Simulation summary

An In atom (bonded to 6 O at 2.10 to 2.55 Å) in amorphous ternary oxide containing indium and gallium in a mole ratio of 1 to 1 (defect-free, quenched sample 5) was studied in HSE06 on r²SCAN geometries (remark: such values missed their lab check, which had only other elements; a learned potential made the glass), where its ¹¹⁵In NQCC (C_Q) equals 280 MHz.

Within TASK, an O vacancy near the interface of amorphous SiO₂ on one-layer MoS₂ (3.5 Å into the amorphous SiO2 from interface 2, at a site bonded to 2 Si) (remark: one site in one model; shallow levels aren't counted; includes a wider rearrangement of the stack) is found to have a most stable charge state for E_F at the valence band maximum of monolayer MoS₂ of 2 e and an energetically most favourable defect charge with the Fermi level at the CB edge of a single MoS₂ layer of 0.00 e.